{"formula": "formation of CH3N(CH2)NH2* and H* from (CH3)2NNH2* on the Rh(111) slab with EtCp preadsorbed at a surface density of 1.9 nm⁻²", "case": "1.57 nm² cell", "xc": "r2SCAN+rVV10//rev-vdW-DF2", "remark": "the same calculation in rev-vdW-DF2 missed its lab check on clean surfaces' barriers; any barrier to entering the layer is left out; the slab's lower magnetic state isn't used", "saddle-point energy with respect to the gaseous reactant [eV]": -0.63}